Simulation summary

Q: What does r²SCAN+rVV10 give for Zr/La-doped SiO2 glass (12 cation % Zr and 5 cation % La) (remark: a learned potential made the glass; this method failed its lab check; its conductivities tend to be low)?
A: The Allen-Feldman thermal conductivity at 300 K is 0.790 W/(m K) and the thermal diffusivity at 300 K is 0.453 mm²/s.

Task: estimate the r²SCAN+rVV10 result for amorphous Ti88La12 oxide (remark: a learned potential made the glass; this method failed its lab check; its conductivities tend to be low).
Answer: Allen-Feldman thermal conductivity at 300 K 1.07 W/(m K) and thermal diffusivity at 300 K 0.417 mm²/s

Task: estimate the r²SCAN+rVV10 result for Y-Zr-Hf-Ta-O glass (cation ratio Y:Zr:Hf:Ta = 65:19:10:6) (remark: a learned potential made the glass; this method failed its lab check; its conductivities tend to be low).
Answer: Allen-Feldman thermal conductivity at 300 K 0.915 W/(m K) and thermal diffusivity at 300 K 0.383 mm²/s

Q: What does r²SCAN+rVV10 give for amorphous Ge23Sb22In6Se49 (remark: a learned potential made the glass; this method failed its lab check; its conductivities tend to be low)?
A: The Allen-Feldman thermal conductivity at 300 K is 0.173 W/(m K) and the thermal diffusivity at 300 K is 0.124 mm²/s.

Task: estimate the r²SCAN+rVV10 result for amorphous Ta36Zr28Y20Sc16 oxide (remark: a learned potential made the glass; this method failed its lab check; its conductivities tend to be low).
Answer: Allen-Feldman thermal conductivity at 300 K 0.879 W/(m K) and thermal diffusivity at 300 K 0.361 mm²/s

Task: estimate the r²SCAN+rVV10 result for SiN0.111 glass (ρ = 2.432 g/cm³) (remark: a learned potential made the glass; this method failed its lab check; its conductivities tend to be low).
Answer: Allen-Feldman thermal conductivity at 300 K 0.757 W/(m K) and thermal diffusivity at 300 K 0.429 mm²/s

Q: What does r²SCAN+rVV10 give for IZO glass (Zn:In = 67:33) (remark: a learned potential made the glass; this method failed its lab check; its conductivities tend to be low)?
A: The Allen-Feldman thermal conductivity at 300 K is 0.786 W/(m K) and the thermal diffusivity at 300 K is 0.294 mm²/s.

Q: What does r²SCAN+rVV10 give for Hf-Zr-Y-Ti-O glass (cation ratio Hf:Zr:Y:Ti = 65:19:11:5) (remark: a learned potential made the glass; this method failed its lab check; its conductivities tend to be low)?
A: The Allen-Feldman thermal conductivity at 300 K is 0.865 W/(m K) and the thermal diffusivity at 300 K is 0.340 mm²/s.

Q: What does r²SCAN+rVV10 give for germanium-tellurium-selenium glass (14 at.% Ge, 78 at.% Te and 8 at.% Se) (remark: a learned potential made the glass; this method failed its lab check; its conductivities tend to be low)?
A: The Allen-Feldman thermal conductivity at 300 K is 0.128 W/(m K) and the thermal diffusivity at 300 K is 0.114 mm²/s.

Task: estimate the r²SCAN+rVV10 result for Zr-La-Si-Al-O glass (cation ratio Zr:La:Si:Al = 36:26:26:12) (remark: a learned potential made the glass; this method failed its lab check; its conductivities tend to be low).
Answer: Allen-Feldman thermal conductivity at 300 K 0.777 W/(m K) and thermal diffusivity at 300 K 0.352 mm²/s

Task: estimate the r²SCAN+rVV10 result for amorphous Si79N11B10 at 2.330 g/cm³ (remark: a learned potential made the glass; this method failed its lab check; its conductivities tend to be low).
Answer: Allen-Feldman thermal conductivity at 300 K 0.756 W/(m K) and thermal diffusivity at 300 K 0.431 mm²/s

Q: What does r²SCAN+rVV10 give for (Sn0.72Si0.28)O2 glass (remark: a learned potential made the glass; this method failed its lab check; its conductivities tend to be low)?
A: The Allen-Feldman thermal conductivity at 300 K is 0.619 W/(m K) and the thermal diffusivity at 300 K is 0.284 mm²/s.

Q: What does r²SCAN+rVV10 give for Hf-Sr-O glass (cation ratio Hf:Sr = 70:30) (remark: a learned potential made the glass; this method failed its lab check; its conductivities tend to be low)?
A: The Allen-Feldman thermal conductivity at 300 K is 0.710 W/(m K) and the thermal diffusivity at 300 K is 0.309 mm²/s.

Q: What does r²SCAN+rVV10 give for Ta-Y-Zr-O glass (cation ratio Ta:Y:Zr = 54:29:17) (remark: a learned potential made the glass; this method failed its lab check; its conductivities tend to be low)?
A: The Allen-Feldman thermal conductivity at 300 K is 0.810 W/(m K) and the thermal diffusivity at 300 K is 0.340 mm²/s.

Q: What does r²SCAN+rVV10 give for indium-antimony-selenium glass (15 at.% In, 5 at.% Sb and 80 at.% Se) (remark: a learned potential made the glass; this method failed its lab check; its conductivities tend to be low)?
A: The Allen-Feldman thermal conductivity at 300 K is 0.154 W/(m K) and the thermal diffusivity at 300 K is 0.114 mm²/s.

Q: What does r²SCAN+rVV10 give for amorphous Sb24Ge6Se70 (remark: a learned potential made the glass; this method failed its lab check; its conductivities tend to be low)?
A: The Allen-Feldman thermal conductivity at 300 K is 0.147 W/(m K) and the thermal diffusivity at 300 K is 0.113 mm²/s.

Q: What does r²SCAN+rVV10 give for La-Ti-O glass (cation ratio La:Ti = 54:46) (remark: a learned potential made the glass; this method failed its lab check; its conductivities tend to be low)?
A: The Allen-Feldman thermal conductivity at 300 K is 0.788 W/(m K) and the thermal diffusivity at 300 K is 0.345 mm²/s.

Q: What does r²SCAN+rVV10 give for Ti-Ba-O glass (cation ratio Ti:Ba = 51:49) (remark: a learned potential made the glass; this method failed its lab check; its conductivities tend to be low)?
A: The Allen-Feldman thermal conductivity at 300 K is 0.543 W/(m K) and the thermal diffusivity at 300 K is 0.274 mm²/s.

Q: What does r²SCAN+rVV10 give for arsenic-selenium glass (9 at.% As and 91 at.% Se) (remark: a learned potential made the glass; this method failed its lab check; its conductivities tend to be low)?
A: The Allen-Feldman thermal conductivity at 300 K is 0.130 W/(m K) and the thermal diffusivity at 300 K is 0.101 mm²/s.

Q: What does r²SCAN+rVV10 give for Ta-Ti-Bi-O glass (cation ratio Ta:Ti:Bi = 54:36:10) (remark: a learned potential made the glass; this method failed its lab check; its conductivities tend to be low)?
A: The Allen-Feldman thermal conductivity at 300 K is 0.770 W/(m K) and the thermal diffusivity at 300 K is 0.326 mm²/s.

Task: estimate the r²SCAN+rVV10 result for arsenic-antimony-selenium glass (33 at.% As, 26 at.% Sb and 41 at.% Se) (remark: a learned potential made the glass; this method failed its lab check; its conductivities tend to be low).
Answer: Allen-Feldman thermal conductivity at 300 K 0.155 W/(m K) and thermal diffusivity at 300 K 0.114 mm²/s

Q: What does r²SCAN+rVV10 give for germanium-sulfur glass (21 at.% Ge and 79 at.% S) (remark: a learned potential made the glass; this method failed its lab check; its conductivities tend to be low)?
A: The Allen-Feldman thermal conductivity at 300 K is 0.162 W/(m K) and the thermal diffusivity at 300 K is 0.123 mm²/s.

Task: estimate the r²SCAN+rVV10 result for Al-Si-B-Zr-O glass (cation ratio Al:Si:B:Zr = 48:24:19:9) (remark: a learned potential made the glass; this method failed its lab check; its conductivities tend to be low).
Answer: Allen-Feldman thermal conductivity at 300 K 0.939 W/(m K) and thermal diffusivity at 300 K 0.449 mm²/s

Q: What does r²SCAN+rVV10 give for Ta-Zr-Al-Si-O glass (cation ratio Ta:Zr:Al:Si = 71:18:6:5) (remark: a learned potential made the glass; this method failed its lab check; its conductivities tend to be low)?
A: The Allen-Feldman thermal conductivity at 300 K is 0.708 W/(m K) and the thermal diffusivity at 300 K is 0.320 mm²/s.

Task: estimate the r²SCAN+rVV10 result for La-doped ZrO2 glass (8 cation % La) (remark: a learned potential made the glass; this method failed its lab check; its conductivities tend to be low).
Answer: Allen-Feldman thermal conductivity at 300 K 1.00 W/(m K) and thermal diffusivity at 300 K 0.405 mm²/s

Q: What does r²SCAN+rVV10 give for Zr14.3La13.9Hf10.5O42.9N18.4 glass (remark: a learned potential made the glass; this method failed its lab check; its conductivities tend to be low)?
A: The Allen-Feldman thermal conductivity at 300 K is 0.763 W/(m K) and the thermal diffusivity at 300 K is 0.343 mm²/s.

Q: What does r²SCAN+rVV10 give for Si25.9Mg10.9Ca3.6O45.8N13.7 glass (remark: a learned potential made the glass; this method failed its lab check; its conductivities tend to be low)?
A: The Allen-Feldman thermal conductivity at 300 K is 1.04 W/(m K) and the thermal diffusivity at 300 K is 0.492 mm²/s.

Q: What does r²SCAN+rVV10 give for Al30.4Mg14.3O45.9N9.4 glass (remark: a learned potential made the glass; this method failed its lab check; its conductivities tend to be low)?
A: The Allen-Feldman thermal conductivity at 300 K is 1.47 W/(m K) and the thermal diffusivity at 300 K is 0.608 mm²/s.

Task: estimate the r²SCAN+rVV10 result for germanium-tellurium glass (19 at.% Ge and 81 at.% Te) (remark: a learned potential made the glass; this method failed its lab check; its conductivities tend to be low).
Answer: Allen-Feldman thermal conductivity at 300 K 0.131 W/(m K) and thermal diffusivity at 300 K 0.115 mm²/s

Task: estimate the r²SCAN+rVV10 result for amorphous As39Ge26S35 (remark: a learned potential made the glass; this method failed its lab check; its conductivities tend to be low).
Answer: Allen-Feldman thermal conductivity at 300 K 0.199 W/(m K) and thermal diffusivity at 300 K 0.133 mm²/s

Task: estimate the r²SCAN+rVV10 result for Ta-Si-Al-O glass (cation ratio Ta:Si:Al = 69:23:8) (remark: a learned potential made the glass; this method failed its lab check; its conductivities tend to be low).
Answer: Allen-Feldman thermal conductivity at 300 K 0.607 W/(m K) and thermal diffusivity at 300 K 0.300 mm²/s

Q: What does r²SCAN+rVV10 give for SiC4 glass (ρ = 3.013 g/cm³) (remark: a learned potential made the glass; this method failed its lab check; its conductivities tend to be low)?
A: The Allen-Feldman thermal conductivity at 300 K is 1.42 W/(m K) and the thermal diffusivity at 300 K is 0.661 mm²/s.